{"compound": "ordered Mg0.75Zn0.25O (100) surface", "space_group": "#139", "system": "6.4 Å slab", "method": "DFT-LDA", "ionization potential (IP) [eV]": 5.09}